Crystal; Symmetry; System; Theory; E_vac − E_F [eV]
NiAgAl2; C2/m; (010) surface, 8.5 Å film; DFT-PBE; 4.32
AlBN2; -; (010) surface slab, ~10 Å thick, indexed on the ordered crystal's axes, outermost Al replaced by In; DFT-r2SCAN; 4.21